DFT results

We ran LAK on Li2BaSbP (I4mm) and found that its mean electron mass is 0.41 m_e. When the sodium rhodium telluride NaRhTe2 (R-3m) is calculated with TM (remark: doubtful: the gap is so narrow that the bands may be inverted), the mean electron mass is 0.39 m_e. When SrZrTeO6 (P312) is calculated with OFR2, the mean electron mass is 0.55 m_e. When the yttrium indium scandium oxide YIn2ScO6 (P1) is calculated with r²SCAN, the mean electron mass is 0.37 m_e. We ran TASK on BaSnSSe (Pmm2) and found that its mean electron mass is 0.35 m_e. When Li2InAlSe4 (I-4) is calculated with HSE, the mean electron mass is 0.28 m_e. When the potassium copper iodide KCuI2 (I-42d) is calculated with GGA-PBEsol (remark: doubtful: it relaxed to a cell whose proportions differ from the given one's by over 8%), the mean electron mass is 0.24 m_e. When the rubidium copper gold oxide Rb2CuAuO4 (Amm2) is calculated with r2SCAN+D3(BJ), the mean electron mass is 1.61 m_e.